First-principles data

## monoclinic In₃Al₃As₂Sb₄ (No. 8)
SevenNet-0 (machine-learned potential) results
lowest optical phonon at the zone centre (negative if imaginary): 36.86 cm⁻¹

## orthorhombic BaLu₂V₂O₇ (No. 44)
r2SCAN results
largest spin moment on one atom: 1.800 μB

## monoclinic TiRu₃O₈ (No. 12), -3% [001] uniaxial strain
LDA results
volume: 10.1 Å³/atom

## tetragonal SnSiTe (No. 129)
PBE+D3(BJ) results
formation energy: 0.11 eV/atom

## In3GaTe2Se2 (P3m1), -1.6% biaxial strain in the (0001) plane
PBE+D3(BJ) results
energy relative to the unstrained cell: 3.757 meV/atom
mean in-plane stress, positive in tension: -1.188 GPa

## trigonal WMoS₂Se₂ (No. 156)
LDA results
mean electronic relative permittivity: 13.11
long-wavelength refractive index (mean over directions): 3.621

## monoclinic In₆AlPAs₆ (No. 8)
PBE+D3(BJ) results
remark: doubtful: the gap is so narrow that the bands may be crossed or inverted
computed smallest direct gap: 0.020 eV

## B1 scandium antimonide
PET-OMat-S (machine-learned potential) results
remark: without LO-TO splitting
highest zone-center phonon: 198 cm-1